Within GGA-PBEsol, the Br2Cs(1 1 0) surface (I4/mmm) (film thickness 6.9 Å) is found to have a valence band maximum below the vacuum level of 5.63 eV.

Rb2Cd2SSe2 (C2/m) was studied in PET-OMAD-S+D3(BJ) (machine-learned potential), where its heat of formation equals -0.89 eV/atom.

CaO6V2 (C2/c) was studied in r²SCAN (remark: doubtful), where its orientationally averaged effective hole mass (harmonic average) equals 3.096 m₀.

Within PET-OMAD-S (machine-learned potential), the ordered Mg0.25Zn0.75S(0 1 0) surface (Cm) (film thickness 3.8 Å) is found to have a specific surface energy of 0.42 J/m^2.

Within DFT-LDA, a neutral Ge-on-Ni antisite (next to 1 Ge, 4 Ni and 5 Si) in Ni3GeSi2 (P21/m) (24-atom cell, from the pure elements) (remark: doubtful: it includes the strain energy of another functional's geometry) is found to have a defect formation energy of 3.43 eV.

A neutral native selenium interstitial (Se_i) in Ga2Se3 (C2/m) (supercell of 30 atoms, under gallium-rich conditions) was studied in r2SCAN+D4, where its defect formation energy equals 2.01 eV.

The (100) surface of TiRh5Zn2 (I4/mmm) (5.9 Å film) was studied in HSE12 (remark: doubtful: it includes the strain energy of another functional's geometry), where its specific surface energy equals 2.32 J/m^2.

Within GGA-PBEsol, a neutral Al vacancy (site 3 of 3) in MgY2Pd3Al4 (P-4m2) (30-atom cell) is found to have a D(E) averaged from about 0.4 eV below to about 0.4 eV above E_F of 0.595 states/eV per atom.